DFT results

According to hybrid DFT (HSE06), Ge substituting for Al (site 6 of 6) in Al2PSb [Cm] (1 in 18) has a calculated maximum gap around the Fermi energy of 1.123 eV and a calculated HOMO-LUMO gap of 0.000 eV.
At the hybrid DFT (HSE06) level, the Ba(Cs) defect in Br2 Cl4 Cs2 Mo1 [I4/mmm] (sublattice concentration 1/8) (remark: doubtful: the run may have ended in a false, metastable or unconverged electronic or spin state) shows a calculated maximum gap around the Fermi energy of 1.283 eV, a calculated HOMO-LUMO gap of 1.283 eV and a highest spin magnetic moment among all atomic sites of 1.933 Bohr magnetons.
At the r²SCAN+SOC level, the Sn(Ga) defect (5-fold site) in Ga3 K1 [F222] (sublattice concentration 1/18) (remark: doubtful: the k-points may have missed a band edge, or a crossing of bands) shows a calculated maximum gap around the Fermi energy of 0.245 eV.
According to optB88-vdW+U, the P(S) defect (site 5 of 5) in Cd3 S5 Zn2 [R3m] (with 20% phosphorus) has a calculated maximum gap around the Fermi energy of 0.633 eV and a calculated HOMO-LUMO gap of 0.000 eV.